DFT results

formula & symmetry & case & method & remark & result \\
\hline
orthorhombic ordered In$_{0.5}$Ga$_{0.5}$P$_{0.25}$As$_{0.5}$Sb$_{0.25}$ & Pmm2, no. 25 & uniaxially strained by -0.8% along [001] & PBEsol+D3(BJ) & - & E$_{strain}$ 0.318 meV per atom; σ (uniaxial, tension positive) -0.420 GPa \\
tetragonal RbKHgO$_{2}$ & I4mm, no. 107 & uniaxially strained by -2.4% along [001] & PET-OMAD-S+D3(BJ) (machine-learned potential) & - & E$_{strain}$ 2.849 meV per atom; σ (uniaxial, tension positive) -1.823 GPa \\
monoclinic In$_{2}$S$_{2}$Se & Cc, no. 9 & (001) plane strained biaxially by -3% & PBEsol & - & E$_{strain}$ 19.22 meV per atom; half-trace of the in-plane stress tensor (compression negative) -4.387 GPa \\
trigonal RuCo$_{2}$Si$_{6}$ & P$\bar{3}$m1, no. 164 & +2% biaxial strain in (11$\bar{2}$0), no Poisson relaxation & r²SCAN & doubtful & E$_{strain}$ 13.73 meV per atom \\
CsVBr3 & P63/mmc & +4.5% biaxial strain in the (10-10) plane, other dimensions held & SevenNet-l3i5 (machine-learned potential) & not the ground state & E$_{strain}$ 11.12 meV per atom; half-trace of the in-plane stress tensor (compression negative) 1.048 GPa \\
orthorhombic GeSi$_{2}$ & Imm2, no. 44 & (001) plane strained biaxially by -0.8% & Tersoff (force field) & - & E$_{strain}$ 1.249 meV per atom; half-trace of the in-plane stress tensor (compression negative) -1.209 GPa \\
beta-yttrium disilicate & - & +1.12% [010]/[100] shear strain & PBEsol0 & doubtful: it includes the strain energy of another functional's geometry & E$_{strain}$ 0.283 meV per atom \\
orthorhombic Si$_{4}$C$_{3}$Ge & Amm2, no. 38 & uniaxially strained by +0.8% along [010] & SevenNet-0 (machine-learned potential) & - & E$_{strain}$ 0.450 meV per atom; σ (uniaxial, tension positive) 1.387 GPa \\
orthorhombic Ag$_{3}$Cu$_{2}$NiSn$_{2}$ & Pmm2, no. 25 & (010) plane strained biaxially by -0.5% & PET-OMat-S (machine-learned potential) & - & E$_{strain}$ 0.324 meV per atom; half-trace of the in-plane stress tensor (compression negative) -0.589 GPa \\
TiSnS$_{4}$ & - & freestanding sheet, under an in-plane biaxial strain of +4.8% & PET-MAD-S 1.6 (machine-learned potential) & - & E$_{strain}$ 45.42 meV per atom; average in-plane stress σ$_{2D}$ (+ tensile, − compressive) 3.813 N/m \\
MoSTe & - & sheet, -1% uniaxial strain along a shortest lattice vector & PET-MAD-S 1.6 (machine-learned potential) & - & E$_{strain}$ 0.835 meV per atom; 2D uniaxial stress σ (positive in tension) -0.863 N/m \\
monoclinic BiGaO$_{3}$ & C2/m, no. 12 & uniaxially strained by -0.8% along [001] & PBE & - & E$_{strain}$ 0.528 meV per atom; σ (uniaxial, tension positive) -1.327 GPa \\
cubic hafnium(IV) nitride & I$\bar{4}$3d, no. 220 & (001) plane strained biaxially by +2.4% & SevenNet-l3i5 (machine-learned potential) & - & E$_{strain}$ 5.524 meV per atom; half-trace of the in-plane stress tensor (compression negative) 2.574 GPa \\
NiSi & Pmmn & +1.5% uniaxial strain along [010], other dimensions held & PET-OMat-S (machine-learned potential) & - & E$_{strain}$ 1.649 meV per atom; σ (uniaxial, tension positive) 3.034 GPa \\
ZnGePAs & I212121 & +2% uniaxial strain along [010] & SevenNet-l3i5 (machine-learned potential) & - & E$_{strain}$ 1.419 meV per atom; σ (uniaxial, tension positive) 1.059 GPa \\
CuInSe2 & Pmn21 & +2% biaxial strain in the (010) plane & PBE & - & E$_{strain}$ 5.416 meV per atom; half-trace of the in-plane stress tensor (compression negative) 1.730 GPa \\